First-principles data

1. trigonal Te, Fe_i: r2SCAN+rVV10 distance from the Fe atom to its nearest neighbour, Te (charge +2) 2.59 Å, distance from the Fe atom to its nearest neighbour, Te (charge +1) 2.53 Å, distance from the Fe atom to its nearest neighbour, Te (charge 0) 2.42 Å